| Formula | Case | Functional | Highest occupied level relative to vacuum on the atom side [eV] | LUMO level, with the atom-side vacuum level as zero [eV] |
|---|---|---|---|---|
| single Al atom on unsupported 1H-phase MoTe2 monolayer with one substitutional O at an upper-face Te site | where it lands from above, in a periodic sheet of 63 atoms | HSE06+rVV10 on r2SCAN+rVV10 geometries | -4.76 | -3.87 |